{"compound": "orthorhombic CrMo2W", "space_group": "Imm2, no. 44", "method": "optPBE-vdW", "volume per atom [Å³ per atom]": 15.0}
{"compound": "rhombohedral NiScF6", "space_group": "R-3, no. 148", "system": "at 3 GPa", "method": "r²SCAN", "volume per atom [Å³ per atom]": 11.7}
{"compound": "orthorhombic Al3RhRu3Mo", "space_group": "Amm2, no. 38", "method": "GGA-PBEsol", "volume per atom [Å³ per atom]": 13.5}
{"compound": "monoclinic VTeSe", "space_group": "P2/m, no. 10", "method": "rVV10", "volume per atom [Å³ per atom]": 23.7}
{"compound": "orthorhombic InSc4YN6", "space_group": "Pmmm, no. 47", "method": "LDA", "volume per atom [Å³ per atom]": 11.7}
{"compound": "cubic Cu7Ge", "space_group": "Fm-3m, no. 225", "method": "optB88-vdW", "volume per atom [Å³ per atom]": 12.4}
{"compound": "cubic ordered Sr0.25Ca0.75O", "space_group": "Pm-3m, no. 221", "method": "r²SCAN", "volume per atom [Å³ per atom]": 14.7}
{"compound": "orthorhombic TaW2", "space_group": "Cmmm, no. 65", "method": "GGA-PBEsol", "volume per atom [Å³ per atom]": 16.2}